{"compound": "Si(001)-2×1 surface with a single subsurface P atom beneath the reactive site, otherwise clean", "system": "reaction SiH3* → SiH2* + H* (decomposition of an adsorbed fragment; the group's H moves to a surface Si atom that is three or more bonds from its site, and its Si atom bonds to a surface Si atom that is two bonds from its site) at the two atoms of one dimer (Si-SiH3 and Si-H), 2.36 nm² cell", "method": "transition-state theory on HSE06-D3(BJ)//r2SCAN+rVV10", "remark": "r2SCAN+rVV10 missed its lab check on barriers; a bare dimer is flat rather than buckled in some state; a lower path may exist; its electronic state is in doubt", "log10 k (k in s⁻¹) at 400 °C": 5.9, "log10 k (k in s⁻¹) at 600 °C": 7.4, "log10 k (k in s⁻¹) at 800 °C": 8.4, "log10 k (k in s⁻¹) at 1000 °C": 9.1}